DFT results

## Ag4AlGa (space group #150)
WC results
remark: doubtful: it includes the strain energy of another functional's geometry
energy of mixing from Ag2Al and Ag2Ga in the P-62m structure: -1.076 meV/atom

## Ag12AlGa5 (space group #189)
WC results
remark: doubtful: it includes the strain energy of another functional's geometry
energy of mixing from Ag2Al and Ag2Ga in the P-62m structure: -1.737 meV/atom